First-principles data

| crystal | symmetry | system | theory | remark | result |
|---|---|---|---|---|---|
| SrAu2Cu | R-3m, rhombohedral | (10-10) slab, thickness t = 10.2 Å | WC | - | theoretical energy gap 0.00 eV |
| Y2PTe | R-3m, rhombohedral | point defect Vac_P^0, 28-atom supercell | r²SCAN | - | DOS near E_F (about ±0.4 eV) 0.379 states/eV per atom |
| MgSn5 | P-62m, hexagonal | (10-10) slab, thickness t = 4.9 Å | BEEF-vdW | - | work function Φ 4.33 eV |
| L12 AuCu3 | Pm-3m | Ca substituting for Au, 1 in 8 | PBEsol | - | DOS near E_F (about ±0.4 eV) 0.308 states/eV per atom |
| KIrSe2 | R-3m, rhombohedral | - | r²SCAN | - | average volume per atom 22.9 Å³ per atom |
| Ga2Al2NP3 | P3m1, trigonal | - | SevenNet-l3i5+D3(BJ) (machine-learned potential) | - | elastic stiffness c44 33.19 GPa; ν (Hill average) 0.343; calculated Vickers hardness (empirical relation) 4.837 GPa; longitudinal wave speed c_L in a polycrystal 6.145 km/s; speed of sound (shear waves, polycrystal) 3.002 km/s; elastic Debye temperature θ_D 386.4 K |
| La6Bi2AsTe3 | P-1, triclinic | point defect Pb_Bi, 1 of 6 replaced | r²SCAN | - | DOS near E_F (about ±0.4 eV) 0.430 states/eV per atom |
| Co2CuAl2 | I4/mmm | neutral Co-on-Al antisite, 25-atom cell | PBEsol | - | mean outward relaxation of the nearest neighbours around the defect -0.020 angstrom; largest displacement magnitude among host-lattice atoms 0.076 angstrom |
| NaLa2TlSe4 | P2/m, monoclinic | - | PET-OMat-S (machine-learned potential) | - | G_VRH 17.91 GPa; aggregate Young's modulus Y (VRH) 45.52 GPa; ν (Hill average) 0.271; longitudinal wave speed c_L in a polycrystal 3.231 km/s; speed of sound (shear waves, polycrystal) 1.811 km/s; elastic Debye temperature θ_D 190.6 K |
| Ca4GeTe4S | I4, tetragonal | - | TASK | - | electron effective mass m* 0.50 m₀ |
| Sc8Se | P-62m, hexagonal | - | r²SCAN | - | length of lattice vector a 8.325 angstrom; cell parameter along the c axis 3.514 angstrom; crystal density 3.454 g cm⁻³; average nearest-neighbour interatomic distance 2.971 angstrom; mean separation ⟨d⟩ between selenium and its 6 closest neighbors 2.806 angstrom |
| strontium orthogermanate | Ama2, orthorhombic | point defect Ba_Sr (15-fold site), 1 of 8 replaced | HSE06 | - | theoretical largest eigenvalue gap in the neighborhood of the Fermi level 5.034 eV; theoretical gap between the highest occupied and lowest unoccupied levels 5.034 eV |
| Mg2PbSnSe4 | Pmm2, orthorhombic | point defect Vac_Se^0 (site 3 of 4), supercell size: 32 atoms, reference: pure elements | PBEsol | - | defect formation enthalpy ΔH_f 2.31 eV |
| anorpiment (As2S3) | P-1 | Pb substituting for As (site 1 of 4), 1 in 16 | rVV10 | - | substitution energy 0.26 eV |
| Nb10Sn7 | P-31m | neutral O interstitial, 34-atom cell, Sn-rich | PBEsol | - | defect formation enthalpy ΔH_f -2.40 eV |
| CaMgSi2P4 | I-4, tetragonal | (100) slab, thickness t = 15.8 Å | r²SCAN | - | CBM depth below vacuum 4.56 eV |
| V6IrAu | Pm-3, cubic | point defect Au_V^0, 32-atom supercell | PBEsol | - | DOS near E_F (about ±0.4 eV) 1.033 states/eV per atom |
| La7RuPt4 | Cm, monoclinic | - | PBEsol | - | DOS near E_F (about ±0.4 eV) 0.741 states/eV per atom |
| InMnF3 | Ama2 | (100) surface, 6.1 Å film | BEEF-vdW | not the ground state | magnetization M 1.00 μB per atom |
| InPbClI2 | Cmcm, orthorhombic | 2D form, layer number N = 1 | HSE06 | - | CBM depth below vacuum 3.08 eV |
| Mg2Si | Pnma | (001) surface, 12.0 Å film | r²SCAN | - | work function Φ 3.54 eV |
| IrPtNi2Si4 | Pm | As substituting for Si (next to 2 Ir, 2 Ni, 2 Pt and 2 Si), 12.5% As | r²SCAN | - | DOS near E_F (about ±0.4 eV) 0.283 states/eV per atom |
| BaIr2Sn2 | P4/nmm, tetragonal | - | TASK | - | DOS near E_F (about ±0.2 eV) 0.482 states/eV per atom |
| TiTaPtAl3 | Amm2, orthorhombic | (110) slab, thickness t = 8.2 Å | r²SCAN+SOC | - | surface energy 2.15 J m⁻² |